According to r²SCAN+SOC, a neutral Ag-site vacancy in AgAl₂Te₄ (space group P-42m, no. 111) (28-atom cell, from the pure elements) (remark: doubtful: it includes the strain energy of another functional's geometry) has a formation energy of -0.2 eV.
According to DFT-PBEsol, the (010) surface of K2AuAgO4 (space group Amm2) (4.3 Å film) has an electron affinity of 2.8 eV.
At the DFT-HSE06 level, Ta₃Mo₈(100) surface (space group C2/m, no. 12) (11.3 Å film) shows a work function φ of 3.5 eV.
According to DFT-HSE06, the (001) surface of Pd5AuAl6 (space group P2/m) (13.0 Å film) has a work function φ of 4.9 eV.